When MnPd$_2$F$_6$ [Pbcn] is calculated with r2SCAN+U, the mass per unit volume is 5.22 g/cm3 and the E$_{compound}$ − E$_{competing}$ phases is 16 meV per atom.
We ran r2SCAN on LiMg$_3$Mn$_2$Te$_6$ [P1] and found that its mass per unit volume is 3.92 g/cm3, its E$_{compound}$ − E$_{competing}$ phases is 74 meV per atom and its crystal binding energy relative to isolated atoms is 3.04 eV per atom.
We ran r2SCAN on Ca$_2$FeO$_4$ [Cmce] and found that its mass per unit volume is 4.05 g/cm3, its E$_{compound}$ − E$_{competing}$ phases is -6 meV per atom, its crystal binding energy relative to isolated atoms is 5.44 eV per atom and its density of states at the Fermi level is 0.12 per eV per atom.
When RbOsO2F2 [P4/mmm] is calculated with r2SCAN+rVV10, the mass per unit volume is 6.36 g/cm3, the E$_{compound}$ − E$_{competing}$ phases is -24 meV per atom, the crystal binding energy relative to isolated atoms is 4.82 eV per atom and the density of states at the Fermi level is 0.23 per eV per atom.
We ran PBE on AuIrF$_8$ [P2$_1$] and found that its mass per unit volume is 4.51 g/cm3, its E$_{compound}$ − E$_{competing}$ phases is 12 meV per atom, its crystal binding energy relative to isolated atoms is 3.28 eV per atom and its density of states at the Fermi level is 0.71 per eV per atom.
When Lu$_5$IrPb$_2$ [Ima2] is calculated with r2SCAN, the mass per unit volume is 11.95 g/cm3, the E$_{compound}$ − E$_{competing}$ phases is 55 meV per atom, the crystal binding energy relative to isolated atoms is 4.96 eV per atom and the density of states at the Fermi level is 0.52 per eV per atom.
When NbMo2F9 [P-3m1] is calculated with r2SCAN+U, the mass per unit volume is 3.60 g/cm3 and the E$_{compound}$ − E$_{competing}$ phases is 94 meV per atom.
We ran r2SCAN on titanium oxyfluoride [R-3] and found that its mass per unit volume is 2.42 g/cm3, its E$_{compound}$ − E$_{competing}$ phases is 50 meV per atom and its crystal binding energy relative to isolated atoms is 5.84 eV per atom. In experiments on TiOF2 (cubic, Pm-3m), the density is 3.09 g/cm³ (X-ray diffraction).